Calculated properties

## In8Te2Se3S3 [Pm], Ge substituting for In (site 3 of 8), 1 in 16
r2SCAN meta-GGA results
remark: doubtful: the moment doesn't fit the electron count, so bands are partly filled on this k-mesh
calculated widest gap in the density of states around E_F: 0.220 eV
calculated highest occupied to lowest unoccupied eigenvalue gap: 0.000 eV

## hexagonal Hf2CBi [P6_3/mmc, no. 194], (11-20) facet, 6.8-Å-thick slab
SevenNet-0 (machine-learned potential) results
E_surf: 1.37 J/m^2

## orthorhombic KInSe [Cmcm, no. 63], (110) facet, 11.8-Å-thick slab
GGA-PBEsol results
calculated band gap: 0.28 eV

## W3Pd13 [Amm2], Hf substituting for W (next to 11 Pd and 1 W), 1 in 6
HSE06 hybrid DFT results
remark: doubtful: it includes the strain energy of another functional's geometry
ΔE_sub: -3.32 eV

## tetragonal ScHfN2 [P4/mmm, no. 123], Sn substitutional on Hf, 1 in every 8 substituted
MACE-MPA-0 (machine-learned potential) results
ΔE_sub: 6.09 eV

## tetragonal TiWCr2N2 [P4mm, no. 99]
OFR2 results
remark: doubtful: it includes the strain energy of another functional's geometry
E_form: -0.79 eV per atom

## tetragonal SrAuZnSi2 [I-4m2, no. 119]
GGA-PBEsol results
electronic DOS in a window of about ±0.4 eV centered on the Fermi energy: 0.228 states/eV per atom

## CaGa3Al [I4mm], (100) surface, 10.8 Å film
r²SCAN+SOC results
work function φ: 3.92 eV

## γ′-TiCo3
r2SCAN meta-GGA results
remark: doubtful
electronic DOS in a window of about ±0.4 eV centered on the Fermi energy: 0.747 states/eV per atom
spin polarisation near the Fermi level: -89.70 %
maximum local spin moment: 1.281 Bohr magnetons

## tetragonal SrAl2Te4 [I422, no. 97], (100) facet, 16.4-Å-thick slab
DFT-LDA results
remark: doubtful: it includes the strain energy of another functional's geometry
E_surf: 0.29 J/m^2

## rhombohedral Sn3Ge3Si2 [R3m, no. 160], neutral Sn vacancy (next to 1 Ge and 3 Sn), 32-atom supercell
r2SCAN meta-GGA results
avg. 1NN radial relaxation around the defect (+ outward, − inward): -0.526 Å
maximum atomic displacement in the host lattice: 0.565 Å

## SrAgAl6 [P4/mmm]
GGA-PBEsol results
mean atomic volume: 20.4 Å³ per atom

## orthorhombic Pd6Au3In2Sb [Immm, no. 71]
GGA-PBEsol results
E_form: -0.39 eV per atom

## orthorhombic SrYAgSe3 [Cmcm, no. 63], S substitutional on Se (5-fold site), 1 in every 18 substituted
r²SCAN+D3(BJ)-ATM+SOC results
remark: doubtful: it includes the strain energy of another functional's geometry
ΔE_sub: -0.27 eV

## hexagonal MnCuGa [P-6m2, no. 187], (11-20) facet, 6.1-Å-thick slab
AM05 results
total magnetic moment per atom: 1.12 μ_B/atom

## L10 NiPt, Mo substitutional on Ni, 1 in every 16 substituted
GGA-PBEsol results
ΔE_sub: -0.93 eV

## Ru2PtNiAl4 [R-3m]
PET-OMat-S (machine-learned potential) results
remark: without LO-TO splitting
top zone-centre optical mode: 341 cm⁻¹

## cubic Bi5Se8 [F-43m, no. 216], P substitutional on Se (4-fold site), doped with 12.5% phosphorus
OFR2 results
remark: doubtful: the average over energy may be far from the value at the Fermi level itself, and can even change the other way
electronic DOS in a window of about ±0.4 eV centered on the Fermi energy: 0.470 states/eV per atom

## tetragonal PdPt3Au2Zn2 [I4mm, no. 107]
PET-OMat-S (machine-learned potential) results
bulk modulus B: 169 GPa

## Cs2MoO2S2 [C2/c], (001) surface, 4.4 Å film
HSE06 hybrid DFT results
EA: 2.25 eV

## rhombohedral SrPtAl2 [R-3m, no. 166], neutral Sr vacancy, 32-atom supercell
TASK results
electronic DOS in a window of about ±0.4 eV centered on the Fermi energy: 0.350 states/eV per atom

## orthorhombic Cu2Pd3O8 [Imm2, no. 44]
PBEsol+DMFT results
calculated band gap: 0.00 eV

## La3InSn3 [P-1]
r2SCAN meta-GGA results
unit cell dimension a: 4.746 Å
b lattice parameter: 6.520 Å
cell parameter along the c axis: 15.22 Å

## Ta5WAs6 [Amm2]
vdW-DF-C09 results
electronic DOS in a window of about ±0.4 eV centered on the Fermi energy: 0.497 states/eV per atom

## trigonal Pt5S5Se4Te [P3m1, no. 156], neutral antisite Pt on the Se sublattice (site 3 of 4), 45-atom supercell
GFN1-xTB (tight binding) results
electronic DOS in a window of about ±0.4 eV centered on the Fermi energy: 0.241 states/eV per atom

## orthorhombic CoPd2 [Immm, no. 71], (001) facet, 4.0-Å-thick slab
PET-OMat-S (machine-learned potential) results
E_surf: 1.69 J/m^2

## Ni2MnFe [P4/mmm]
DFT-LDA results
electronic DOS in a window of about ±0.4 eV centered on the Fermi energy: 1.428 states/eV per atom
spin polarisation near the Fermi level: 21.55 %
maximum local spin moment: 1.798 Bohr magnetons
E_MCA (positive: easy axis, negative: easy plane): 0.002 meV/atom
magnetocrystalline anisotropy energy density (positive for an easy axis): 0.035 MJ/m³
orbital moment of the most magnetic element: 0.022 Bohr magnetons

## trigonal Al3PAsSb [P3m1, no. 156], S substitutional on As (site 1 of 2), 1 in every 8 substituted
TM results
calculated highest occupied to lowest unoccupied eigenvalue gap: 0.000 eV

## monoclinic Ta3Nb8 [C2/m, no. 12]
SOGGA results
calculated band gap: 0.00 eV

## Ta5Ru3 [P4/mmm], (110) surface, 9.0 Å film
HISS results
electronic DOS in a window of about ±0.2 eV centered on the Fermi energy: 0.574 states/eV per atom

## monoclinic SrGe2I6 [C2/m, no. 12]
HSE12 results
calculated band gap: 3.17 eV

## trigonal Hf2TiSSe5 [P3m1, no. 156], Br substitutional on S, 1 in every 4 substituted
rVV10 results
ΔE_sub: 0.37 eV